Simulation summary

Formula; Case; Theory; Shortest P-In bond distance [angstrom]; Longest P-In bond distance [angstrom]; Surface–adsorbate P–Mo bond length [angstrom]
bare InP (110) substrate; "surface P atom (bonded to 3 In, and to Mo of the adsorbate; 0.3 Å below the adsorbate-free surface's top heavy atom) beside intact adsorbed MoF6, adsorbate coverage of 0.68 per nm²"; r²SCAN+rVV10; 2.54; 2.58; 2.72